DFT results

At the r²SCAN+rVV10 level, the (10-11) CdGeO3 ilmenite surface (R-3) shows a surface energy of 1.22 J/m².

At the r²SCAN+rVV10 level, the (10-11) Pd3Se2 surface (R32) shows a surface energy of 0.81 J/m².

At the r2SCAN level, the (010) Tb2MgNi2Cd2 surface (Cmmm) (spin polarization neglected) shows a surface energy of 0.93 J/m².

According to r2SCAN, the (111) ScRh16Pt7 surface (Cm) has a surface energy of 2.41 J/m².

According to r²SCAN+rVV10, the (100) KSrTa2O6 surface (P4/mmm) has a surface energy of 1.40 J/m².

At the r2SCAN level, the (1-11) face of Ag16Ge7O20(PO4) (P1) shows a surface energy of 0.55 J/m².

According to r²SCAN+rVV10, the (121) Sc2Sn2O7 surface (Pmmn) (remark: perhaps lowered by a distortion) has a surface energy of 1.22 J/m².

At the r²SCAN+rVV10 level, the (10-10) hexagonal antiperovskite Ba3SbN surface (P6_3/mmc) shows a surface energy of 0.56 J/m².

At the r2SCAN level, the (310) α-Ta5Si3 surface shows a surface energy of 2.74 J/m².

According to r2SCAN, the (221) Ta2CrRe surface (Fm-3m) has a surface energy of 3.04 J/m².

According to r2SCAN, the (010) Ti5Ge surface (Cmmm) has a surface energy of 1.57 J/m².

At the r2SCAN level, the (321) sodalite-type Sr4Al6O12Se surface (remark: may be polar) shows a surface energy of 1.32 J/m².

At the r2SCAN level, the (10-11) Sc8Ti9TaB36 surface (R-3m) shows a surface energy of 3.48 J/m².

At the r2SCAN level, the (310) LaPt2Zn4 surface (P4_2/mnm) shows a surface energy of 1.21 J/m².

At the r2SCAN level, the (11-1) surface of La12Y11GaO24(O2)12 (Cm) shows a surface energy of 0.90 J/m².

According to r2SCAN, the (001) surface of Fe6AlSn (P4/mmm) has a surface energy of 1.55 J/m².

At the r2SCAN level, the (201) Sr7Au5 surface (C2/m) shows a surface energy of 0.54 J/m².

According to r2SCAN, the (331) CaF2-type NiSi2 surface (spin polarization neglected) has a surface energy of 1.24 J/m².

At the r2SCAN level, the (21-30) surface of BaNb4O11 (P6322) shows a surface energy of 0.87 J/m².

According to r2SCAN, the (13-3) CuGe2As3 surface (Cc) has a surface energy of 0.72 J/m².

At the r2SCAN level, the (11-20) ZrMn2 surface (P6_3/mmc) shows a surface energy of 1.98 J/m².

At the r2SCAN level, the (001) NbAuAl2 surface (P4/mmm) shows a surface energy of 1.06 J/m².

According to PBEsol, the (131) NbMoB surface (Cmcm) has a surface energy of 3.37 J/m².

At the r2SCAN level, the (11-1) surface of Zn18IrW17N36 (P1) shows a surface energy of 1.84 J/m².